According to vdW-DF-C09, ordered Sn0.25Ge0.5Si0.25 in No. 8 has a ΔH_mix relative to Ge3Si (R3m) and Sn3Si (R3m) of 12.86 meV atom⁻¹.